| compound | space group | method | result |
|---|---|---|---|
| TaHf$_{2}$C$_{3}$ (tantalum hafnium carbide) | No. 164 | AM05 | DOS within ~0.2 eV of E$_{F}$ 0.230 states/eV per atom |
| hcp Cd | No. 194 | PW91 | DOS within ~0.2 eV of E$_{F}$ 0.307 states/eV per atom; average Fermi velocity 12.14 10⁵ m/s; direction-averaged Drude plasma frequency 8.186 eV; free-carrier plasma energy in the ab plane 7.907 eV; free-carrier plasma energy in the c direction 8.719 eV; direction-averaged ρλ 10.46 10⁻¹⁶ Ω m² |